First-principles data

| crystal | case | method | remark | result |
|---|---|---|---|---|
| glassy InGaZnO₄ | In atom (bonded to 6 O; 3.66 Å from the defect) at an O vacancy holding one H (charge +1; as H on metal; the missing O was bonded to 2 Ga and 1 Zn; nearest metals Zn at 2.2 Å, Ga at 2.2 Å, Ga at 2.4 Å, Zn at 2.8 Å and Ga at 3.2 Å) | r²SCAN | such values missed their lab check, which had only other elements; a learned potential made the glass | ¹¹⁵In C_Q 198 MHz; electric-field-gradient (EFG) asymmetry η 0.58 |
| a-In-Ga-O (cation ratio In:Ga = 3:1) | In atom (bonded to 5 O; to 6 O without the defect; 2.40 Å from the defect) at interstitial H (charge +1; as a hydroxyl; nearest metals In at 2.4 Å, Ga at 2.7 Å, In at 2.7 Å, In at 2.8 Å and In at 2.9 Å) | r²SCAN | such values missed their lab check, which had only other elements; a learned potential made the glass | ¹¹⁵In C_Q -172 MHz; electric-field-gradient (EFG) asymmetry η 0.63 |
| amorphous In-Ga-Zn-O (In:Ga:Zn = 3:1:1) | In atom (bonded to 5 O; 3.86 Å from the defect) at an O vacancy holding two H (charge +2; as one H on metal and a hydroxyl; the missing O was bonded to 3 In; nearest metals In at 1.8 Å, In at 2.5 Å, In at 2.7 Å, Zn at 3.3 Å and In at 3.5 Å) | LAK on r2SCAN geometries | such values missed their lab check, which had only other elements; a learned potential made the glass; the sign means little, as η is near 1 | ¹¹⁵In C_Q 95 MHz |
| amorphous In-Ga-Zn oxide (In:Ga:Zn = 4:2:3) | In atom (bonded to 6 O; 2.78 Å from the defect) at interstitial H (charge -1; as a hydroxyl; nearest metals In at 2.6 Å, In at 2.8 Å, Zn at 2.8 Å, In at 2.9 Å and Zn at 3.0 Å) | r²SCAN | such values missed their lab check, which had only other elements; a learned potential made the glass; it may ionize in a larger cell; metals trap two of the electrons, and in HSE06 such forms are almost never as stable as charge +1 | ¹¹⁵In C_Q -179 MHz; electric-field-gradient (EFG) asymmetry η 0.04 |
| amorphous In-Ga-Zn-O (In:Ga:Zn = 3:1:2) | In atom (bonded to 6 O; 2.64 Å from the defect) at interstitial H (charge -1; as a hydroxyl; nearest metals Zn at 2.3 Å, Zn at 2.5 Å, In at 2.6 Å, In at 2.6 Å and In at 2.9 Å) | LAK on r2SCAN geometries | such values missed their lab check, which had only other elements; a learned potential made the glass; it may ionize in a larger cell; metals trap two of the electrons, and in HSE06 such forms are almost never as stable as charge +1 | ¹¹⁵In C_Q 132 MHz |
| amorphous In-Ga-Zn-O (In:Ga:Zn = 2:1:1) | In atom (bonded to 5 O; to 6 O without the defect; 2.82 Å from the defect) at interstitial H (charge +1; as a hydroxyl; nearest metals Zn at 2.5 Å, In at 2.7 Å, In at 2.8 Å, In at 3.2 Å and In at 3.2 Å) | r²SCAN | such values missed their lab check, which had only other elements; a learned potential made the glass; the sign means little, as η is near 1 | ¹¹⁵In C_Q 257 MHz; electric-field-gradient (EFG) asymmetry η 0.97 |
| glassy In₂O₃ | In atom (bonded to 6 O at 2.03 to 2.36 Å), defect-free, melt-quenched sample 2 | LAK on r2SCAN geometries | such values missed their lab check, which had only other elements; a learned potential made the glass | ¹¹⁵In C_Q 175 MHz |
| amorphous In-Zn oxide (In:Zn = 1:1) | In atom (bonded to 6 O; 2.90 Å from the defect) at interstitial H (charge -1; as H on metal; nearest metals In at 1.8 Å, In at 2.0 Å, In at 2.9 Å, In at 2.9 Å and In at 3.0 Å) | HSE06 on r2SCAN geometries | such values missed their lab check, which had only other elements; a learned potential made the glass; usually not the lowest form at this charge | ¹¹⁵In C_Q 122 MHz |
| amorphous In-Ga-Zn-O (In:Ga:Zn = 10:1:1) | In atom (bonded to 6 O at 2.12 to 2.30 Å), defect-free, melt-quenched sample 3 | HSE06 on r2SCAN geometries | such values missed their lab check, which had only other elements; a learned potential made the glass | ¹¹⁵In C_Q -149 MHz |
| amorphous In-Ga-Zn oxide (In:Ga:Zn = 1:1:2) | In atom (bonded to 6 O; to 5 O without the defect; 3.14 Å from the defect) at interstitial H (charge -1; as a hydroxyl; nearest metals Ga at 2.3 Å, Zn at 2.4 Å, Zn at 2.5 Å, Ga at 2.6 Å and In at 2.8 Å) | LAK on r2SCAN geometries | such values missed their lab check, which had only other elements; a learned potential made the glass; metals trap two of the electrons, and in HSE06 such forms are almost never as stable as charge +1; includes a lasting rearrangement of the glass; the sign means little, as η is near 1 | ¹¹⁵In C_Q -151 MHz |
| amorphous In-Ga-Zn-O (In:Ga:Zn = 5:1:3) | In atom (bonded to 5 O; 3.09 Å from the defect) at interstitial H (charge +1; as a hydroxyl; nearest metals Zn at 2.4 Å, In at 2.6 Å, Ga at 2.6 Å, In at 2.8 Å and In at 3.1 Å) | r²SCAN | such values missed their lab check, which had only other elements; a learned potential made the glass | ¹¹⁵In C_Q 217 MHz; electric-field-gradient (EFG) asymmetry η 0.54 |
| amorphous In-Ga-Zn-O (In:Ga:Zn = 4:1:1) | In atom (bonded to 5 O and 1 H; to 5 O without the defect; 2.10 Å from the defect) at an O vacancy holding one H (charge +1; as H on metal; the missing O was bonded to 3 In and 1 Zn; nearest metals Zn at 1.9 Å, In at 2.1 Å, In at 2.2 Å, In at 2.4 Å and In at 3.6 Å) | HSE06 on r2SCAN geometries | such values missed their lab check, which had only other elements; a learned potential made the glass | ¹¹⁵In C_Q 226 MHz |
| amorphous In-Ga-Zn oxide (In:Ga:Zn = 2:2:1) | In atom (bonded to 5 O at 2.04 to 2.42 Å), defect-free, quenched sample 5 | r2SCAN with semicore states | such values missed their lab check, which had only other elements; a learned potential made the glass | ¹¹⁵In C_Q -363 MHz |
| amorphous In-Ga-Zn-O (In:Ga:Zn = 2:1:2) | In atom (bonded to 6 O; 3.56 Å from the defect) at interstitial H (charge -1; as H on metal; nearest metals Ga at 1.6 Å, Ga at 2.1 Å, Zn at 2.9 Å, Ga at 3.2 Å and Ga at 3.2 Å) | r²SCAN | such values missed their lab check, which had only other elements; a learned potential made the glass; usually not the lowest form at this charge; the sign means little, as η is near 1 | ¹¹⁵In C_Q 201 MHz; electric-field-gradient (EFG) asymmetry η 0.91 |
| amorphous In-Ga-Zn oxide (In:Ga:Zn = 1:3:6) | In atom (bonded to 6 O; 3.78 Å from the defect) at an O vacancy holding one H (charge -1; as H on metal; the missing O was bonded to 1 In, 1 Ga and 2 Zn; nearest metals Ga at 1.9 Å, Zn at 2.0 Å, Zn at 2.3 Å, In at 2.9 Å and Zn at 3.5 Å) | HSE06 on r2SCAN geometries | such values missed their lab check, which had only other elements; a learned potential made the glass; it may ionize in a larger cell; metals trap two of the electrons, and in HSE06 such forms are almost never as stable as charge +1; the sign means little, as η is near 1 | ¹¹⁵In C_Q 205 MHz |
| amorphous In-Ga-Zn oxide (In:Ga:Zn = 1:4:1) | In atom (bonded to 5 O; 2.69 Å from the defect) at an O vacancy holding two H (charge +2; as one H on metal and a hydroxyl; the missing O was bonded to 3 Ga; nearest metals Ga at 1.8 Å, Ga at 2.4 Å, Ga at 2.8 Å, Ga at 2.9 Å and Ga at 3.1 Å) | LAK on r2SCAN geometries | such values missed their lab check, which had only other elements; a learned potential made the glass | ¹¹⁵In C_Q -235 MHz |